DFT results

PBEsol predicts that SrTa4C4 (I4/m, tetragonal) has a magnetic moment of 0.00 μB per atom.
r2SCAN predicts that CuPt2O3 (Ama2) has a magnetic moment of 0.00 μB per atom.
PBE0 gives Sr2HfO4 (P42/ncm) a magnetic moment of 0.00 μB per atom.
r2SCAN+rVV10 gives Mg7Hg8ReSe8S8 (R3m, rhombohedral) a magnetic moment of 0.00 μB per atom.
r2SCAN+rVV10 gives La6FeTe8 (I-4) a magnetic moment of 0.00 μB per atom.
r2SCAN predicts that Y3Zn (Pnma, orthorhombic) has a magnetic moment of 0.24 μB per atom.
r2SCAN gives Lu5Se6S2 (P4332, cubic) a magnetic moment of 0.00 μB per atom.
r2SCAN gives KCuNpS3 (Cmcm, orthorhombic) (remark: the magnetic order is undecided) a magnetic moment of 0.50 μB per atom.
r2SCAN predicts that Rh (Cmcm, orthorhombic) has a magnetic moment of 0.00 μB per atom.
r2SCAN predicts that half-Heusler HfRhSb has a magnetic moment of 0.00 μB per atom.
PBEsol gives MgIn3As3Te (C2/m) a magnetic moment of 0.00 μB per atom.
r2SCAN predicts that NaTaPd5 (P4/mmm, tetragonal) has a magnetic moment of 0.00 μB per atom.
r2SCAN+U gives LuBi3O6 (Cm) a magnetic moment of 0.00 μB per atom.
rev-vdW-DF2 gives rhombohedral Bi2Se3 (R-3m, rhombohedral) a magnetic moment of 0.00 μB per atom.
HSE06 gives Ba7Mg2Nb6O24 (R-3m, rhombohedral) a magnetic moment of 0.00 μB per atom.
r2SCAN predicts that VCo3Cu (R-3m, rhombohedral) (remark: the magnetic order is undecided) has a magnetic moment of 0.00 μB per atom.